Computed values

compound & symmetry & functional & computed smallest direct gap [eV] \\
\hline
monoclinic TeS2 (tellurium disulfide) & C2 & GW (G₀W₀@r2SCAN) & 2.316 \\